Simulation summary

We ran LAK on r2SCAN geometries on an O atom (bonded to 3 In and 1 Zn; 2.94 Å from the defect) at interstitial H (charge +1; as a hydroxyl; nearest metals In at 2.4 Å, In at 2.6 Å, In at 2.8 Å, In at 2.9 Å and In at 3.4 Å) in a-InGaZnO (In:Ga:Zn = 3:1:2) (remark: such values missed their lab check; a learned potential made the glass) and found that its ¹⁷O NMR quadrupolar coupling parameter C_Q is -2.69 MHz. We ran HSE06 on r2SCAN geometries on an O atom (bonded to 3 Ga; 3.87 Å from the defect) at an O vacancy (charge +2; the missing O was bonded to 3 Ga; nearest metals Ga at 2.0 Å, Ga at 2.1 Å, Ga at 2.5 Å, In at 3.0 Å and Ga at 3.3 Å) in amorphous In-Ga oxide (In:Ga = 1:5) (remark: such values missed their lab check; a learned potential made the glass) and found that its ¹⁷O NMR quadrupolar coupling parameter C_Q is 6.81 MHz. When an O atom (bonded to 1 Ga and 3 Zn; 3.80 Å from the defect) at an O vacancy (charge +2; the missing O was bonded to 1 Ga and 3 Zn; nearest metals Ga at 2.5 Å, Zn at 2.6 Å, Zn at 2.7 Å, Zn at 2.8 Å and Ga at 3.6 Å) in gallium zinc oxide (amorphous, 1 Ga per 1 Zn) is calculated with HSE06 on r2SCAN geometries (remark: such values missed their lab check; a learned potential made the glass; includes a lasting rearrangement of the glass), the ¹⁷O NMR quadrupolar coupling parameter C_Q is 4.32 MHz. When an O atom (of a hydroxyl; neighbours Zn at 2.05 Å (which has 4 O), Zn at 2.06 Å (5 O), In at 2.18 Å (6 O); H at 0.999 Å; 1.0 Å from the defect) at interstitial H (charge -1; as a hydroxyl; nearest metals Zn at 2.4 Å, Zn at 2.5 Å, Zn at 2.5 Å, Ga at 2.7 Å and In at 2.8 Å) in a-InGaZnO (In:Ga:Zn = 5:1:6) is calculated with LAK on r2SCAN geometries (remark: such values missed their lab check; a learned potential made the glass; it may ionize in a larger cell; metals trap two of the electrons, and in HSE06 such forms are almost never as stable as charge +1; includes a lasting rearrangement of the glass), the ¹⁷O NMR quadrupolar coupling parameter C_Q is 3.85 MHz and the EFG tensor asymmetry is 0.82. When an O atom (bonded to 2 In and 2 Zn; 3.36 Å from the defect) at an O vacancy holding one H (charge +1; as H on metal; the missing O was bonded to 3 In and 1 Zn; nearest metals Zn at 1.6 Å, In at 2.1 Å, In at 2.6 Å, Zn at 3.0 Å and In at 3.0 Å) in a-InGaZnO (In:Ga:Zn = 5:1:3) is calculated with LAK on r2SCAN geometries (remark: such values missed their lab check; a learned potential made the glass), the ¹⁷O NMR quadrupolar coupling parameter C_Q is 1.27 MHz. When an O atom (bonded to 2 In and 1 Ga; 3.05 Å from the defect) at interstitial H (charge -1; as a hydroxyl; nearest metals Ga at 2.3 Å, In at 2.4 Å, In at 2.4 Å, Zn at 2.5 Å and Ga at 2.5 Å) in a-InGaZnO (In:Ga:Zn = 2:2:1) is calculated with LAK on r2SCAN geometries (remark: such values missed their lab check; a learned potential made the glass; it may ionize in a larger cell; metals trap two of the electrons, and in HSE06 such forms are almost never as stable as charge +1), the ¹⁷O NMR quadrupolar coupling parameter C_Q is 3.19 MHz. When an O atom (bonded to 3 In and 1 Zn at 1.94 to 2.39 Å) in non-crystalline InGaZnO4 formed by cooling at 3 kelvin per picosecond (quenched, defect-free, sample ID 7) is calculated with r2SCAN with semicore states (remark: such values missed their lab check; a learned potential made the glass), the ¹⁷O NMR quadrupolar coupling parameter C_Q is 2.33 MHz. When an O atom (bonded to 1 In, 1 Ga and 2 Zn at 1.90 to 2.22 Å) in amorphous In-Ga-Zn oxide (In:Ga:Zn = 2:3:1) (defect-free, quenched sample 2) is calculated with LAK on r2SCAN geometries (remark: such values missed their lab check; a learned potential made the glass), the ¹⁷O NMR quadrupolar coupling parameter C_Q is 1.62 MHz. We ran LAK on r2SCAN geometries on an O atom (bonded to 1 In, 1 Ga and 3 Zn; to 1 In, 1 Ga and 2 Zn without the defect; 2.91 Å from the defect) at an O vacancy (charge 0; the missing O was bonded to 1 In, 1 Ga and 2 Zn; nearest metals Ga at 1.7 Å, Zn at 1.7 Å, In at 1.8 Å, Zn at 2.3 Å and In at 3.4 Å) in amorphous In-Ga-Zn oxide (In:Ga:Zn = 1:1:2) (remark: such values missed their lab check; a learned potential made the glass) and found that its ¹⁷O NMR quadrupolar coupling parameter C_Q is -0.98 MHz. When an O atom (bonded to 3 In and 1 Ga; 3.52 Å from the defect) at an O vacancy (charge 0; the missing O was bonded to 1 In and 2 Ga; nearest metals Ga at 2.0 Å, In at 2.0 Å, Ga at 2.7 Å, Ga at 3.2 Å and In at 3.5 Å) in indium gallium oxide (amorphous, 3 In per 1 Ga) is calculated with LAK on r2SCAN geometries (remark: such values missed their lab check; a learned potential made the glass), the ¹⁷O NMR quadrupolar coupling parameter C_Q is -2.39 MHz. We ran r2SCAN on an O atom (bonded to 2 Ga and 1 Zn at 1.86 to 1.90 Å) in a-InGaZnO (In:Ga:Zn = 1:3:2) (quenched, defect-free, sample ID 3) (remark: such values missed their lab check; a learned potential made the glass) and found that its ¹⁷O NMR quadrupolar coupling parameter C_Q is 6.15 MHz and its EFG tensor asymmetry is 0.48. We ran LAK on r2SCAN geometries on an O atom (bonded to 3 In and 1 Zn; 3.07 Å from the defect) at an O vacancy holding two H (charge +2; as one H on metal and a hydroxyl; the missing O was bonded to 4 In; nearest metals In at 2.0 Å, In at 2.1 Å, In at 2.4 Å, In at 2.6 Å and In at 3.5 Å) in amorphous In-Zn oxide (In:Zn = 1:1) (remark: such values missed their lab check; a learned potential made the glass) and found that its ¹⁷O NMR quadrupolar coupling parameter C_Q is 2.70 MHz.